{"formula": "amorphous Si3N4 surface with 4.3 NH2 and 4.3 NH groups per nm², as against an amorphous SiO2 surface with 4.1 OH groups per nm²", "case": "initial uptake of Hf(NO3)4 with no inhibitor, 10 Pa precursor partial pressure", "xc": "transition-state theory on rev-vdW-DF2//r2SCAN+rVV10 (no better than guessing on published processes)", "remark": "this method missed its lab check on sticking probabilities; first steps on ideal surfaces, not a film's selectivity; one patch of a glass that a learned potential made; the limits are for a further step that takes 1 s or no time; the slab has a lower form; this approach missed its lab check on selectivity; uptake on Si3N4 may be too high", "lower limit of log10 of the uptake rate on Si3N4 over that on SiO2 (150 °C)": 3.1, "upper limit of log10 of the uptake rate on Si3N4 over that on SiO2 (150 °C)": 4.7}